First-principles data

compound	system	theory	remark	number of contacts per unit area between film Zr and electrode Cu atoms [per nm²]	shortest Zr(film)–Cu(electrode) distance [Å]	avg. contact length, film Zr to electrode Cu [Å]
a shorted capacitor of polar (Pca21) Hf0.5Zr0.5O2 (001) between Cu(111) electrodes	8 cation planes thick, ordered alloy, fcc Cu strained to fit the film, abrupt single-domain model, polarization counted from cubic fluorite, at the interface that the polarization points toward	r²SCAN+rVV10	not checked against measurements; the film reconstructed here	15.1	2.76	3.11